With transition-state theory on ωB97M-V//r2SCAN+rVV10, we obtain for the reaction OH* + EtOH → OEt* + H2O (EtOH = ethanol) on β-Si3N4(0001) surface with OH and NH densities of 6.0 and 6.0 nm⁻², respectively (1.50 nm² periodic slab, gas held at 10 Pa) (remark: not checked against measurements; the slab has a lower form) an Arrhenius activation energy for desorption of the gaseous product at 250 °C of 0.41 eV and a common logarithm of k_des in s⁻¹ for the volatile product at 250 °C of 12.7.

With transition-state theory on optB88-vdW//r2SCAN+rVV10, we obtain for the reaction OH* + Hacac → acac* + H2O (Hacac = acetylacetone (enol)) on amorphous TiO2 with 4.1 OH per nm² (1.46 nm² cell, gas at 10 Pa) (remark: not checked against measurements; one patch of a glass that a learned potential made; with estimated vibrations) an Arrhenius activation energy for desorption of the gaseous product at 250 °C of 1.04 eV and a common logarithm of k_des in s⁻¹ for the volatile product at 250 °C of 6.3.

Calculations on the reaction OH* + pyrrole → NC4H4* + H2O on a-HfO2 with an OH site density of 6.7 sites/nm² (1.19 nm² periodic slab, gas held at 10 Pa) with transition-state theory on ωB97M-V//r2SCAN+rVV10 (remark: not checked against measurements; one patch of a glass that a learned potential made) yield an Arrhenius activation energy for desorption of the gaseous product at 250 °C of 0.98 eV and a common logarithm of k_des in s⁻¹ for the volatile product at 250 °C of 6.7.

Calculations on the reaction O-H* + LaCp3 → O-La(C5H5)2* + CpH (LaCp3 = tris(cyclopentadienyl)lanthanum) on amorphous SiO2 with 4.1 OH per nm² (1.45 nm² cell, gas at 10 Pa) with transition-state theory on HSE06-D3(BJ)//r2SCAN+rVV10 (remark: not checked against measurements; one patch of a glass that a learned potential made; the slab has a lower form) yield an Arrhenius activation energy for desorption of the gaseous product at 250 °C of 0.51 eV and a common logarithm of k_des in s⁻¹ for the volatile product at 250 °C of 11.8.

Calculations on the reaction OH* + AcOH → OAc* + H2O (AcOH = acetic acid) on amorphous MoO3 with an OH density of 4.1 nm⁻², as a model of native Mo oxide (1.46 nm² periodic slab, gas held at 10 Pa) with transition-state theory on rev-vdW-DF2//r2SCAN+rVV10 (remark: not checked against measurements; one patch of a glass that a learned potential made) yield an Arrhenius activation energy for desorption of the gaseous product at 250 °C of 0.42 eV and a common logarithm of k_des in s⁻¹ for the volatile product at 250 °C of 12.5.

Calculations on the reaction [C6H5S]* + HfCp(NMe2)3 → NMe2* + [C6H5S]Hf(C5H5)(NMe2)2 (HfCp(NMe2)3 = (cyclopentadienyl)tris(dimethylamido)hafnium) at a full inhibitor layer of benzenethiol (bound by PhSH → C6H5S* + ½ H2; 5.4 per nm²) on bare Cu(111) (1.48 nm² cell, gas at 10 Pa) with transition-state theory on optB88-vdW//r2SCAN+rVV10 (remark: not checked against measurements; a surface atom is drawn up, over an unknown barrier; with estimated vibrations) yield an Arrhenius activation energy for desorption of the gaseous product at 250 °C of 1.94 eV and a common logarithm of k_des in s⁻¹ for the volatile product at 250 °C of -0.5.

Calculations on the reaction [C2H5O]* + MoCl5 → Cl* + [C2H5O]MoCl4 at a full inhibitor layer of ethanol (bound by EtOH + OH* → C2H5O* + H2O; 5.6 per nm²), less one molecule per cell, on Cu2O(100) model of the Cu native oxide, with 5.6 bridging OH sites per nm² (1.43 nm² periodic slab, gas held at 10 Pa) with transition-state theory on optB88-vdW//r2SCAN+rVV10 (remark: not checked against measurements; in the adsorbed product the ligand only bridges to the surface; other bonds change too; with estimated vibrations) yield an Arrhenius activation energy for desorption of the gaseous product at 400 °C of 0.83 eV and a common logarithm of k_des in s⁻¹ for the volatile product at 400 °C of 12.8.

Calculations on the reaction C3H7Cl2Si* + H2 → C3H8Cl2Si + H* at a full inhibitor layer of trichloro(propyl)silane (bound by Si(nPr)Cl3 + H* → SiC3H7Cl2* + HCl; 2.7 per nm²) on a-Al2O3 with an OH site density of 7.2 sites/nm² (1.11 nm² periodic slab, gas held at 10 Pa) with transition-state theory on optB88-vdW//r2SCAN+rVV10 (remark: r2SCAN+rVV10 missed its lab check on layers' densities and losses; one patch of a glass that a learned potential made; other bonds change too; the slab has a lower form) yield an Arrhenius activation energy for desorption of the gaseous product at 250 °C of 1.01 eV and a common logarithm of k_des in s⁻¹ for the volatile product at 250 °C of 8.6.

With transition-state theory on HSE06-D3(BJ)//r2SCAN+rVV10, we obtain for the reaction O-H* + HfCpCl3 → O-Hf(C5H5)Cl2* + HCl (HfCpCl3 = trichloro(cyclopentadienyl)hafnium) on a-Ta2O5 with an OH site density of 4.7 sites/nm² (1.27 nm² periodic slab, gas held at 10 Pa) (remark: not checked against measurements; one patch of a glass that a learned potential made; other bonds change too; the slab has a lower form; with estimated vibrations) an Arrhenius activation energy for desorption of the gaseous product at 250 °C of 0.57 eV and a common logarithm of k_des in s⁻¹ for the volatile product at 250 °C of 10.6.

With transition-state theory on r2SCAN+rVV10, we obtain for the reaction O-H* + Mo(MeCp)(CO)2(NO) → O-Mo(CO)2(NO)* + MeCpH (Mo(MeCp)(CO)2(NO) = dicarbonyl(methylcyclopentadienyl)(nitrosyl)molybdenum) on hydroxylated m-ZrO2(-111) with 4.5 bridging OH/nm² (1.33 nm² periodic slab, gas held at 10 Pa) (remark: not checked against measurements; with estimated vibrations) an Arrhenius activation energy for desorption of the gaseous product at 250 °C of 0.48 eV, a log10 of the frequency factor for desorption of the gaseous product in s⁻¹ at 250 °C of 17.4 and a common logarithm of k_des in s⁻¹ for the volatile product at 250 °C of 12.7.

Calculations on the reaction N-H* + MoOF4 → N-MoOF3* + HF on AlN(0001), with NH2 on three in four of the top Al atoms and NH3 on the rest (1.00 nm² cell, gas at 10 Pa) with transition-state theory on rev-vdW-DF2//r2SCAN+rVV10 (remark: not checked against measurements; other bonds change too; the polar slab has an unscreened field; with estimated vibrations) yield an Arrhenius activation energy for desorption of the gaseous product at 250 °C of 0.58 eV and a common logarithm of k_des in s⁻¹ for the volatile product at 250 °C of 9.7.

Calculations on the reaction O-H* + SiMe3(NMe2) → O-SiMe3* + HNMe2 (SiMe3(NMe2) = (dimethylamino)trimethylsilane) on native cobalt oxide, modelled as wurtzite CoO(0001) with 5.7 bridging OH/nm² (1.40 nm² periodic slab, gas held at 10 Pa) with transition-state theory on optB88-vdW//r2SCAN+rVV10 (remark: not checked against measurements; this method nearly closes the oxide's gap; with estimated vibrations) yield an Arrhenius activation energy for desorption of the gaseous product at 250 °C of 0.36 eV and a common logarithm of k_des in s⁻¹ for the volatile product at 250 °C of 12.8.